DFT results

## cubic SrTiO3 (Pm-3m, #221), Co_{i} defect
HSE06 results
d_min(Co–O), q = +5: 1.74 Å
d_min(Co–O), q = +3: 1.79 Å
d_min(Co–O), q = +2: 1.83 Å
d_min(Co–O), q = +1: 1.93 Å

## rutile SnO2 (P42/mnm), Co on Sn's site
r²SCAN results
remark: this charge state isn't settled
d_min(Co–O), q = -1: 2.00 Å
Co displacement from the ideal lattice site, charge state -1: 0.00 Å

## ZnInGaO4 (R3m), Co on Ga's site
r²SCAN results
d_min(Co–O), q = +2: 1.84 Å
Co displacement from the ideal lattice site, charge state +2: 0.03 Å
d_min(Co–O), q = +1: 1.83 Å
Co displacement from the ideal lattice site, charge state +1: 0.05 Å
d_min(Co–O), q = -1: 2.00 Å
Co displacement from the ideal lattice site, charge state -1: 0.09 Å

## bixbyite In2O3 (Ia-3), interstitial Co
DD-RSH-CAM results
remark: this charge state isn't settled
d_min(Co–O), q = +3: 1.89 Å
d_min(Co–O), q = +2: 2.12 Å

## rutile TiO2 (P42/mnm, #136), Co_{i} defect
HSE06 results
d_min(Co–O), q = +4: 1.77 Å
d_min(Co–O), q = +3: 1.83 Å
d_min(Co–O), q = +2: 1.89 Å
d_min(Co–O), q = +1: 1.94 Å

## tetragonal BaTiO3 (P4mm), Co on Ti's site
HSE06 results
remark: the perfect host is probably unstable at 0 K
d_min(Co–O), q = -3: 2.08 Å
Co displacement from the ideal lattice site, charge state -3: 0.08 Å

## ZrO2 (P42/nmc), interstitial Co
DD-RSH-CAM results
d_min(Co–O), q = +7: 1.74 Å
d_min(Co–O), q = +6: 1.79 Å
d_min(Co–O), q = +5: 1.83 Å
d_min(Co–O), q = +3: 1.86 Å
d_min(Co–O), q = +2: 2.00 Å
d_min(Co–O), q = +1: 2.07 Å